cubic BN (F-43m) doped with Ge on 3.12% of the N sites (2.7×10²¹ cm⁻³), periodic array of neutral dopants, at the undoped r2SCAN lattice, site symmetry 3m, no spin-orbit coupling by LAK on r2SCAN geometries (remark: not checked against measurements; another form is close in energy, and other methods may prefer it) -> calculated mean energy of the second-lowest minority-spin Ge p level in the gap (above the valence band edge) 3.24 eV, calculated bottom of the second-lowest minority-spin Ge p level in the gap (above the valence band edge) 2.97 eV, calculated top of the second-lowest minority-spin Ge p level in the gap (above the valence band edge) 3.46 eV, filling of the second-lowest minority-spin Ge p level in the gap 0.0 %, share on Ge of the second-lowest minority-spin Ge p level in the gap 35 %